Mo3Ni in Cmmm, orthorhombic / r2SCAN / room-temperature resistivity: 15.8 μΩ·cm
N4RuTiV2 in P-3m1, trigonal / SevenNet-0 (machine-learned potential) / second-order elastic constant C44: 39.46 GPa / Voigt-Reuss-Hill Poisson ratio ν_VRH: 0.382 / polycrystalline P-wave velocity: 7.854 km s⁻¹ / shear sound speed (polycrystalline): 3.430 km s⁻¹ / Debye temperature from elastic constants: 545.4 K
NbO in Pm-3m, +0.5% uniaxial strain along [111] / PET-MAD-S 1.6 (machine-learned potential) / strain energy per atom: 0.242 meV atom⁻¹ / uniaxial stress (+ tensile, − compressive): 1.161 GPa
CGaLaTi2 in P4/mmm, tetragonal / PET-OMat-S (machine-learned potential) / G_VRH: 47.53 GPa / Young's modulus E in the Hill approximation: 122.5 GPa / second-order elastic constant C11: 201.9 GPa / second-order elastic constant C12: 94.73 GPa / second-order elastic constant C13: 25.84 GPa / second-order elastic constant C33: 186.8 GPa
Ba2Ca3Ge in R-3m, rhombohedral / PET-MAD-S 1.6 (machine-learned potential) / atomic volume: 39.6 A^3/atom
Be2CdZn2S5 in R3m / PBEsol / atomic volume: 18.1 A^3/atom
Au2CsRbSe4Te2 in C2, monoclinic / OFR2 / reciprocal of the direction-averaged inverse hole effective mass: 0.693 m₀
silver tungsten sulfide (Ag2WS4) in I-42m, tetragonal / optB88-vdW / computed lowest direct band-gap energy E_dir: 1.646 eV
Ge5Si3 in R3m, rhombohedral, +1.2% [11-20] uniaxial strain / r2SCAN / atomic volume: 21.8 A^3/atom
ScPt2Zn3 in P6/mmm, +1% biaxial strain in the (0001) plane, other dimensions held / r2SCAN (remark: without LO-TO splitting) / ω_max(Γ): 278 cm⁻¹
CdI2-type zirconium ditelluride / rVV10 / atomic volume: 31.3 A^3/atom
CsRbHgO2 in I4mm / HSE06 / atomic volume: 27.3 A^3/atom
CoLaNiSe6Y in R3, rhombohedral / PBEsol+DMFT / maximum long-time d-shell magnetic moment in the paramagnetic phase: 0.416 μ_B / instantaneous d-shell moment (maximum over sites): 1.433 μ_B / quasiparticle mass enhancement 1/Z: 1.497
AtH2Na3 in I4/mmm, tetragonal / PBEsol / atomic volume: 20.7 A^3/atom
NbRu2Zr in Fm-3m, cubic / HSE06 / density of electronic states g(E) within roughly 0.2 eV on either side of the Fermi level: 0.536 states/eV per atom / avg. Fermi velocity vF: 4.619 10⁵ m/s
HgMn3Te4 in P1, triclinic, +1.5% [010] uniaxial strain / HSE12s / computed band gap Eg: 1.90 eV
Al2In in R-3m, rhombohedral / HSE12s (remark: without LO-TO splitting) / ω_max(Γ): 249 cm⁻¹
CdZn2SeTe2 in I-4m2 / Stillinger-Weber (force field) / second-order elastic constant C44: 30.94 GPa / Voigt-Reuss-Hill Poisson ratio ν_VRH: 0.313 / polycrystalline P-wave velocity: 3.928 km s⁻¹ / shear sound speed (polycrystalline): 2.049 km s⁻¹ / Debye temperature from elastic constants: 224.4 K
CsH2N in P21/m, monoclinic / WC / computed band gap Eg: 2.02 eV
CdMg2Te6Zn3 in P3m1, trigonal / r2SCAN+D4 / average electron effective mass: 0.14 m₀
Ce2Ru2Zn in Immm, orthorhombic / PBEsol / density of electronic states g(E) within roughly 0.2 eV on either side of the Fermi level: 1.355 states/eV per atom
CuSn2 in Fm-3m, cubic / vdW-DF-cx (remark: without LO-TO splitting) / ω_max(Γ): 133 cm⁻¹
thortveitite-type cadmium pyrovanadate / PBEsol / Debye temperature from elastic constants: 338.6 K
Hf2VS3Se3 in R3 / HSE06 / magnetic moment: 0.13 μB/atom
Al4Ni3Sc in Im-3m, cubic / vdW-DF-C09 (remark: doubtful: it includes the strain energy of another functional's geometry) / alloy formation enthalpy from the Pm-3m parent compounds ScAl and NiAl: 299.7 meV atom⁻¹
BaScZn in P4/mmm, tetragonal / HSE06 / density of electronic states g(E) within roughly 0.2 eV on either side of the Fermi level: 1.071 states/eV per atom
HgMg2Te3 in Cc, monoclinic / PBEsol / atomic volume: 33.7 A^3/atom
GaIn2N5Sc2 in R-3m, rhombohedral / MN12-SX / computed band gap Eg: 2.35 eV
C5Si4Sn in I-4, tetragonal / PBEsol / second-order elastic constant C13: 129.8 GPa / second-order elastic constant C33: 350.5 GPa / second-order elastic constant C44: 207.1 GPa / Voigt-Reuss-Hill Poisson ratio ν_VRH: 0.188 / estimated Vickers hardness (empirical correlation): 24.10 GPa / polycrystalline P-wave velocity: 9.835 km s⁻¹
Ga2S3Sb2Se2Te in P1, triclinic / r2SCAN (remark: doubtful) / average electron effective mass: 0.36 m₀
Ba3SrCa2F6 in C2/m / r2SCAN+SOC / computed band gap Eg: 0.00 eV
BaMg4Ga2Al in P4/mmm / PBEsol / E_f: -0.18 eV atom⁻¹